Within DFT (r2SCAN), Ba2LaAsO6 (Fm-3m) (remark: doubtful: two programs disagree under PBEsol) is found to have a lowest optical phonon at the zone centre (negative if imaginary) of 69.85 cm⁻¹, a mean lattice thermal conductivity at 300 K of 4.517 W/(m K) and a mean lattice thermal conductivity at 300 K with a single isotope of each element of 4.527 W/(m K).
BaMoF6 (R-3, rhombohedral) was studied in DFT-PBEsol, where its lowest optical phonon at the zone centre (negative if imaginary) equals 19.95 cm⁻¹.